Computed values

formula & symmetry & case & method & remark & result \\
\hline
Hf1 O8 Ti1 Zr2 & I-42m, tetragonal & vanadium-for-Hf substitution, 1 in 5 & LDA+U & - & net spin moment of the cell 1 μB; largest spin moment on one atom 1.117 μB \\
GaAl3P2As2 & P1 & Ti substituting for Al (next to 1 As and 3 P), 1 in 12 & PBE & - & net spin moment of the cell 1 μB; largest spin moment on one atom 1.028 μB \\
InGa3Se2S2 & P3m1 & I substituting for S (next to 3 In), 1 in 8 & LDA & doubtful & net spin moment of the cell 0.000 μB; largest spin moment on one atom 0.000 μB \\
Al1 Ga2 In2 P5 & Cm, monoclinic & Hf-for-In substitution (site 1 of 2), 1 in 6 & PBE & doubtful & net spin moment of the cell 0.111 μB; largest spin moment on one atom 0.067 μB \\
Na2 O1 & Fm-3m, cubic & neutral Na vacancy, 48-atom cell & r2SCAN & - & net spin moment of the cell 1 μB; largest spin moment on one atom 0.150 μB \\
low-temperature Mn4Al11 & - & Fe-for-Al substitution (site 3 of 6), 1 in 22 & PBEsol & - & net spin moment of the cell 6.968 μB; largest spin moment on one atom 2.179 μB \\
Ga2Al2SiO8 & C2/m & neutral Al vacancy, 26-atom cell & r2SCAN & - & net spin moment of the cell 3 μB; largest spin moment on one atom 0.441 μB \\
Hf1 S2 Se2 Sn1 & P3m1, trigonal & F-for-S substitution (next to 3 Hf), 1 in 8 & rVV10 & doubtful & net spin moment of the cell 0.231 μB; largest spin moment on one atom 0.021 μB \\
Al2 In1 N4 Sc1 & Pm, monoclinic & C-for-N substitution (next to 3 Al and 1 In), 1 in 16 & PBE & - & net spin moment of the cell 1 μB; largest spin moment on one atom 0.321 μB \\
BeCl2 & C2/c & S substituting for Cl, 1 in 20 & r²SCAN+D3(BJ) & - & net spin moment of the cell 1 μB; largest spin moment on one atom 0.536 μB \\
rocksalt InN & - & Si-for-N substitution, 1 in 16 & r2SCAN & doubtful & net spin moment of the cell 0.931 μB \\
Al3 As1 P1 Sb1 & Cm, monoclinic & neutral Al vacancy (next to 1 As, 1 P and 2 Sb), 54-atom cell & r²SCAN+D3(BJ) & doubtful: the moment doesn't fit the electron count, so bands are partly filled on this k-mesh & net spin moment of the cell 0.807 μB; largest spin moment on one atom 0.090 μB \\
K1 La1 O6 Ti2 & Amm2, orthorhombic & F-for-O substitution (site 2 of 3), 8.33% F & PBE & doubtful: the moment doesn't fit the electron count, so bands are partly filled on this k-mesh & net spin moment of the cell 0.750 μB; largest spin moment on one atom 0.206 μB \\
HfZrSi2O8 & I-4m2 & Fe substituting for Si (site 2 of 2), 16.7% Fe & PBE & doubtful: the run may have ended in a false, metastable or unconverged electronic or spin state & net spin moment of the cell 2 μB; largest spin moment on one atom 1.536 μB \\
Al1 Ga5 N6 & Cm, monoclinic & neutral Ga vacancy (site 2 of 5), 36-atom cell & PBEsol & doubtful & net spin moment of the cell 3 μB \\
cubic SrTiO3 & Pm-3m, cubic & Nb-for-Ti substitution, 1 in 7 & mBJ & doubtful & net spin moment of the cell 0.164 μB; largest spin moment on one atom 0.023 μB \\
Bi2 Mn1 Te4 & - & neutral Te on the Bi site in a sheet, 28-atom cell & PBEsol & - & net spin moment of the cell 19 μB; largest spin moment on one atom 4.015 μB \\
Cd5S3Se2 & R3m & Sb substituting for Se (site 1 of 2), 16.7% Sb & PBEsol & doubtful: the moment doesn't fit the electron count, so bands are partly filled on this k-mesh & net spin moment of the cell 0.687 μB; largest spin moment on one atom 0.148 μB \\
SnSiO4 & Pc & N substituting for O (site 3 of 4), 12.5% N & r2SCAN & - & net spin moment of the cell 1 μB \\
InGa3Al2P6 & P3m1 & neutral P vacancy (site 4 of 6), 36-atom cell & PBE & doubtful & net spin moment of the cell 0.250 μB; largest spin moment on one atom 0.028 μB \\
PbCdSeTe & R3m & neutral Pb-on-Te antisite, 28-atom cell & PBEsol & doubtful & net spin moment of the cell 0.197 μB; largest spin moment on one atom 0.056 μB \\
Mo1 Te2 & - & As-for-Te substitution in a sheet, 12.5% As & PBE & doubtful: the moment doesn't fit the electron count, so bands are partly filled on this k-mesh & net spin moment of the cell 0.637 μB; largest spin moment on one atom 0.104 μB \\
Si5 Sn3 & P-43m, cubic & neutral Si vacancy (next to 4 Si), 32-atom cell & PBE & - & net spin moment of the cell 0.007 μB; largest spin moment on one atom 0.000 μB \\
Al2 In1 N3 & P3m1, trigonal & Si-for-Al substitution (site 2 of 4), 1 in 12 & LDA & doubtful & net spin moment of the cell 0.000 μB; largest spin moment on one atom 0.000 μB \\